Within r2SCAN+rVV10 and r2SCAN, cesium zinc sulfide (Cs₂Zn₃S₄) in No. 72 is found to have a hole Fröhlich coupling constant of 2.90, a hole polaron binding energy of 86 meV, a polaronic hole mass of 2.5 m₀ and a mean longitudinal optical phonon energy of 28 meV.